Computed values

1. ordered Mg0.5Hg0.5S in No. 26: HSE06 calculated minimum vertical band gap 2.198 eV